Formula; Symmetry; Theory; Remark; NaBeP–NaBeAs mixing energy (P4/nmm endmembers as reference) [meV per atom]
tetragonal Be4Na4AsP3; I4mm; HSE06; doubtful: it includes the strain energy of another functional's geometry; 1.777